PbGeCO (space group P3m1, trigonal)
functional: SevenNet-0 (machine-learned potential)
lowest zone-centre optic mode frequency (negative when imaginary): 91.53 cm-1

ordered CoGa$_{0.6}$Al$_{0.4}$ (space group R$\bar{3}$m, rhombohedral)
functional: r²SCAN
remark: doubtful: it includes the strain energy of another functional's geometry
formation energy from the elements: -0.3 eV atom⁻¹

τ-MnAl (space group P4/mmm)
functional: RPBE
magnetic moment per atom: 1.2 Bohr magnetons per atom

Y3LuO6 (space group R3)
functional: GGA-PBEsol
remark: doubtful
directional harmonic mean hole mass ⟨1/m$_{h}$*⟩⁻¹: 2.005 m₀

SnAs2Se4, sheet
functional: PET-OMat-S (machine-learned potential)
remark: doubtful: it includes the strain energy of another functional's geometry
formation energy from the elements: -0.2 eV atom⁻¹

Sn$_{3}$GeSi$_{2}$N$_{8}$ (space group Pm, monoclinic)
functional: GGA-PBEsol
m$_{e}$*: 0.23 m₀

MgCdZn2S4 (space group P3m1), P3m1 order with 30% unlike pairs
functional: HSE06@PBE
calculated band gap: 2.7 eV

B3AlIn2N6 (space group P31m)
functional: LDA
⟨ε$_{∞}$⟩: 6.303
static refractive index n(0) averaged over directions: 2.510